With PBEsol, we obtain for ScHfZnCd in P4mm (on the lattice of ScHfZnIn) a product of resistivity and electron mean free path in the ab plane of 14.98 10⁻¹⁶ Ω m² and an out-of-plane (c-axis) ρλ product of 15.71 10⁻¹⁶ Ω m².

Calculations on Ti2Cd in I4/mmm (on the lattice of Ti2Zn) with r2SCAN (remark: without LO-TO splitting) yield a highest optical phonon frequency at Γ of 331 cm⁻¹.